At the r2SCAN, against HSE06's band edges level, sodium on the strontium site (NaSr) in SrPbSe2 [Fd-3m, cubic] (remark: with a trapped carrier that spread in a larger cell) shows a position of the defect's donor level below E_CBM of 2.51 eV, an acceptor CTL w.r.t. VBM of 0.25 eV and a min(ET − EV, EC − ET) for the deepest defect level of 0.25 eV.

According to r2SCAN+rVV10, AgIn3As2S2 [P-4m2] has a density of 5.29 g/cc, a formation energy with respect to competing phases of 42 meV/atom and a cohesive energy of the solid of 3.36 eV per atom.

At the DFT (r2SCAN) level, GdMg11FeSi11O36 [P1, triclinic] shows a compression modulus of 92 GPa.

At the QSGW level, NaMoO3F [P21/m, monoclinic] shows a minimum direct band gap (QSGW) of 7.06 eV.

At the DFT (r2SCAN) level, CaMgAl2Si2N6 [P21, monoclinic] shows a volume per atom of 11.1 Å³ per atom.

At the DFT (r2SCAN) level, BaSc2S4 [Pnma, orthorhombic] shows a net magnetic moment μ of 0.00 μB/atom.

At the r2SCAN+U level, Rb2CuGaF6 [Fm-3m, cubic] (ISPIN = 1) shows a computed band gap of 0.92 eV.

At the r2SCAN+rVV10 level, CsHf2Te3Se [P21/m, monoclinic] shows a shear modulus of 15 GPa and a Young's modulus of 39 GPa.

At the DFT (r2SCAN) level, CaGdAlO4 [I4mm] shows a heat of formation of -3.47 eV per atom.

At the hybrid DFT (HSE06) level, K7La5H2O10 [R-3m, rhombohedral] shows a computed direct gap Eg^dir of 4.66 eV and a computed band gap including spin-orbit coupling of 4.66 eV.

According to RPBE, a Co7IrPt24(111) slab [Pm-3m, cubic] (slab: large) has a H2O adsorption energy (RPBE) of -0.24 eV, a NH3 adsorption energy (RPBE) of -0.89 eV and a difference in adsorption energies ΔΔE_ads(H2O − NH3) at the RPBE level of 0.65 eV.

At the hybrid DFT (HSE06) level, SnGeSeS [Pmc21] shows a computed band gap of 0.77 eV.